Computed values

| Crystal | Space group | Theory | Mean bond length at the Al site for 5-fold coordination [Å] | Mean bond length at the Ga site for 5-fold coordination [Å] |
|---|---|---|---|---|
| AlGaSe8W2 | Cm | r²SCAN | 2.476 | 2.512 |